We ran HSE on a pair made of substitutional gallium and a carbon interstitial (Ga_{Si}–C_{i}) in diamond cubic elemental silicon (Fd-3m) (net spin moment: 1 μB for charge 0, 0 μB for charge -1, metastable defect configuration for charge -1) and found that its configuration-coordinate difference ΔQ between the q = 0 and q = -1 equilibrium geometries is 0.78 amu^½ Å and its ΔR_max between charge states 0 and -1 is 0.04 Å.

When oxygen-site sulfur (SO) in m-zirconium(IV) oxide (O site, CN = 3 (Zr), d_avg = 2.09 Å, M = 0 μB (q = +2), 1 μB (q = +1)) is calculated with HISS (remark: it has rearranged away from the named sites; one charge is never the lowest (negative U)), the configuration-coordinate difference ΔQ between the q = +2 and q = +1 equilibrium geometries is 3.71 amu^½ Å and the ΔR_max between charge states +2 and +1 is 0.40 Å.

We ran HISS on gallium-site gold (AuGa) in zinc-blende gallium monophosphide (spin magnetic moments of 1 and 0 μB in charge states -1 and -2, respectively) and found that its configuration-coordinate difference ΔQ between the q = -1 and q = -2 equilibrium geometries is 2.07 amu^½ Å and its ΔR_max between charge states -1 and -2 is 0.08 Å.

When an O vacancy near the interface of amorphous Al2O3 on amorphous InGaZnO4 (0.4 Å into the amorphous Al2O3 from interface 2, at a site bonded to 2 Al + 2 In) is calculated with HSE (remark: one site in one model; one charge is only metastable; includes a wider rearrangement of the stack; not converged with the cell's size; an unsure charge correction; a lower structure may be missing; this method missed its lab check; includes rebonding), the configuration-coordinate difference ΔQ between the +2 and 0 charge states is 31.5 amu^½ Å.

When an O vacancy near the interface of SiO2 on the polar faces of 4H-SiC (3.4 Å into the amorphous SiO2 from interface 1, the Si face, (0001), of 4H-SiC against SiO2, at a site bonded to 2 Si) is calculated with HSE (remark: one site in one model; a metastable level; this method missed its lab check; includes rebonding), the configuration-coordinate difference ΔQ between the +1 and 0 charge states is 10.9 amu^½ Å.

We ran DD-r²SCAN on the vacancy (VC) in cubic diamond (carbon) (spin magnetic moments of 1 and 0 μB in charge states +1 and 0, respectively) (remark: the spin is unsure; may be a broken-symmetry spin state) and found that its configuration-coordinate difference ΔQ between the q = +1 and q = 0 equilibrium geometries is 0.30 amu^½ Å and its ΔR_max between charge states +1 and 0 is 0.03 Å.

When a nitrogen interstitial (N_{i}) in beta-gallium sesquioxide (C2/m) (net spin moment: 1 μB for charge 0, 0 μB for charge -1, metastable defect configuration for charge 0) is calculated with HISS, the configuration-coordinate difference ΔQ between the q = 0 and q = -1 equilibrium geometries is 2.86 amu^½ Å and the ΔR_max between charge states 0 and -1 is 0.21 Å.

When hafnium-site yttrium (YHf) in ferroelectric orthorhombic hafnium(IV) oxide (spin magnetic moments of 2 and 1 μB in charge states +1 and 0, respectively) is calculated with r²SCAN (remark: the same atoms are lower as another defect; one charge would lose its carrier to a band), the configuration-coordinate difference ΔQ between the q = +1 and q = 0 equilibrium geometries is 2.50 amu^½ Å and the ΔR_max between charge states +1 and 0 is 0.15 Å.

We ran DD-r²SCAN on a rhodium interstitial (Rh_{i}) in beta-trisilicon tetranitride (spin magnetic moments of 0 and 1 μB in charge states -1 and -2, respectively) (remark: one charge is never the lowest (negative U)) and found that its configuration-coordinate difference ΔQ between the q = -1 and q = -2 equilibrium geometries is 2.55 amu^½ Å and its ΔR_max between charge states -1 and -2 is 0.19 Å.

When oxygen vacancy (V_O) close to the interface between amorphous SiO2 and amorphous InGaZnO4 (model 2) (layer: amorphous SiO2, distance from interface 2: 3.0 Å, bonded atoms: 2 Si) is calculated with HSE (remark: one site in one model; one charge is only metastable; a nearby site is lower; a lower state of another sort isn't counted; this method missed its lab check; includes rebonding), the configuration-coordinate difference ΔQ between the +2 and 0 charge states is 16.1 amu^½ Å.

When interstitial oxygen (O_{i}) in indium gallium zinc oxide (InGaZnO4) (P2/m) (ordered cation arrangement, net magnetization 1 μB (q = -1), 0 μB (q = -2)) is calculated with r²SCAN (remark: one charge is never the lowest (negative U)), the configuration-coordinate difference ΔQ between the q = -1 and q = -2 equilibrium geometries is 4.05 amu^½ Å and the ΔR_max between charge states -1 and -2 is 0.42 Å.

When P on O's site in α-quartz SiO2 (P3221) (net spin 1 μB at charge +2 and 2 μB at charge +1, in a metastable form at charge +1) is calculated with HISS (remark: it has rearranged away from the named sites), the configuration-coordinate difference ΔQ between the q = +2 and q = +1 equilibrium geometries is 9.02 amu^½ Å and the ΔR_max between charge states +2 and +1 is 0.76 Å.

We ran DD-r²SCAN on Y on Al's site next to a vacancy of Al in wurtzite AlN (P63mc) (net spin 2 μB at charge +1 and 3 μB at charge 0, in a metastable form at charge +1) (remark: the same atoms are lower as another defect; may be a broken-symmetry spin state; the spin is unsure) and found that its configuration-coordinate difference ΔQ between the q = +1 and q = 0 equilibrium geometries is 2.09 amu^½ Å and its ΔR_max between charge states +1 and 0 is 0.19 Å.

When a pair made of silicon-site titanium and a carbon vacancy defect (TiSi–VC) in 4H-carborundum (hk pair with h on the C sublattice and k on the Si sublattice, net magnetic moment 0 μB when the charge is 0 and 1 μB when it is -1) is calculated with HISS (remark: the spin is unsure), the configuration-coordinate difference ΔQ between the q = 0 and q = -1 equilibrium geometries is 1.32 amu^½ Å and the ΔR_max between charge states 0 and -1 is 0.11 Å.

We ran DD-r²SCAN on a vacancy of Ge next to interstitial F in diamond-cubic Ge (Fd-3m) (net spin 0 μB at charge +1 and 1 μB at charge 0) and found that its configuration-coordinate difference ΔQ between the q = +1 and q = 0 equilibrium geometries is 3.61 amu^½ Å and its ΔR_max between charge states +1 and 0 is 0.35 Å.

We ran HISS on a hydrogen interstitial (H_{i}) in zinc-blende indium monophosphide (net spin moment: 1 μB for charge 0, 0 μB for charge -1, metastable defect configuration for charge 0) (remark: one charge is never the lowest (negative U)) and found that its configuration-coordinate difference ΔQ between the q = 0 and q = -1 equilibrium geometries is 5.44 amu^½ Å and its ΔR_max between charge states 0 and -1 is 0.41 Å.

We ran r²SCAN on interstitial Ru in alpha-Al2O3 (R-3c) (net spin 1 μB at charge +3 and 0 μB at charge +2, in a metastable form at charge +2) and found that its configuration-coordinate difference ΔQ between the q = +3 and q = +2 equilibrium geometries is 0.99 amu^½ Å and its ΔR_max between charge states +3 and +2 is 0.07 Å.

When lanthanum-site manganese (MnLa) in hexagonal lanthanum sesquioxide (P-3m1) (net spin moment: 3 μB for charge +1, 4 μB for charge 0, metastable defect configuration for charge 0) is calculated with HSE (remark: one charge is never the lowest (negative U)), the configuration-coordinate difference ΔQ between the q = +1 and q = 0 equilibrium geometries is 3.12 amu^½ Å and the ΔR_max between charge states +1 and 0 is 0.27 Å.

We ran DD-r²SCAN on silicon-site manganese (MnSi) in zinc-blende SiGe (alloy with ordered site occupancy, spin-only moment 4 μ_B at charge state -1, 5 μ_B at charge state -2) and found that its configuration-coordinate difference ΔQ between the q = -1 and q = -2 equilibrium geometries is 1.86 amu^½ Å and its ΔR_max between charge states -1 and -2 is 0.07 Å.

When an oxygen vacancy defect (VO) in B4 zinc monoxide (spin magnetic moments of 1 and 0 μB in charge states +1 and 0, respectively) is calculated with DD-r²SCAN (remark: one charge is never the lowest (negative U)), the configuration-coordinate difference ΔQ between the q = +1 and q = 0 equilibrium geometries is 5.71 amu^½ Å and the ΔR_max between charge states +1 and 0 is 0.39 Å.

We ran r²SCAN on an oxygen vacancy defect (VO) in hafnon (hafnium(IV) silicate) (spin magnetic moments of 1 and 0 μB in charge states -1 and -2, respectively) (remark: one charge is never the lowest (negative U); the spin is unsure; a lower electronic state was found) and found that its configuration-coordinate difference ΔQ between the q = -1 and q = -2 equilibrium geometries is 3.33 amu^½ Å and its ΔR_max between charge states -1 and -2 is 0.23 Å.

We ran HSE on H interstitial close to the Si(110)/SiO2 interface (0.2 Å from interface 1 into the Si, q = +1: bonded to 1 Si, q = -1: bonded to 1 Si) (remark: one site in one model; its depth differs with its charge; this method missed its lab check; includes rebonding) and found that its configuration-coordinate difference ΔQ between the +1 and -1 charge states is 11.0 amu^½ Å.

We ran HSE on interstitial hydrogen near the interface between amorphous HfO2 and the underlying amorphous In3GaZn2O8 (depth of 0.1 Å in amorphous HfO2 from interface 2, 1 O neighbor(s) in charge state +1, 1 Hf and 1 In neighbor(s) in charge state -1) (remark: one site in one model; one charge is only metastable; its depth differs with its charge; this method missed its lab check; includes rebonding) and found that its configuration-coordinate difference ΔQ between the +1 and -1 charge states is 10.6 amu^½ Å.

When gallium-site manganese (MnGa) in wurtzite gallium mononitride (spin magnetic moments of 4 and 5 μB in charge states 0 and -1, respectively) is calculated with DD-r²SCAN, the configuration-coordinate difference ΔQ between the q = 0 and q = -1 equilibrium geometries is 1.21 amu^½ Å and the ΔR_max between charge states 0 and -1 is 0.16 Å.